At the r2SCAN+rVV10 level, a (1 1 0) slab of NbCl4 (niobium tetrachloride) (C2/m) shows a surface energy of 0.28 J/m². At the r2SCAN level, a (0 1 1) slab of Y2Se (Cmcm) shows a surface energy of 0.99 J/m². According to r2SCAN, a (0 1 0) slab of Ag2GeSeS2 (Cc) has a surface energy of 0.31 J/m². According to r2SCAN, a (1 0 3) slab of Fe3GaSi2 (P4/mmm) (non-spin-polarized) has a surface energy of 2.14 J/m². At the r2SCAN level, the (110) surface of Cu3Ge (Pm-3m) shows a surface energy of 1.23 J/m². According to r2SCAN, a (1 0 2) slab of orthorhombic dimolybdenum carbide has a surface energy of 2.74 J/m². At the r2SCAN level, a (0 6 1) slab of Ir2InB2 (Cmmm) (remark: perhaps lowered by a distortion) shows a surface energy of 0.00 J/m². At the r2SCAN+rVV10 level, the (331) surface of Ba2AuBi (Fm-3m) shows a surface energy of 0.60 J/m². According to r2SCAN+rVV10, a (21-31) slab of Y6TeO12 (R-3) has a surface energy of 1.36 J/m². According to r2SCAN, a (1 0 -1) slab of Ce5Hf2O12 (C2/m) has a surface energy of 1.04 J/m². At the r2SCAN+rVV10 level, the (010) surface of Rb2Sb3Te6 (C2/m) (remark: perhaps lowered by a distortion) shows a surface energy of 0.23 J/m². At the r2SCAN+U level, a (2 0 1) slab of LiCaP (Pnma) shows a surface energy of 0.99 J/m². According to r2SCAN+rVV10, the (102) surface of Ga2GeTe (I-42d) has a surface energy of 0.76 J/m². According to r2SCAN, a (1 1 1) slab of Ta4MoMn (P4/mmm) (non-spin-polarized) has a surface energy of 3.01 J/m². At the r2SCAN+rVV10 level, a (01-12) slab of GeSb3Te6 (R3) shows a surface energy of 0.24 J/m². At the r2SCAN+rVV10 level, a (0001) slab of Sr2In2SeS4 (P-3m1) shows a surface energy of 0.16 J/m².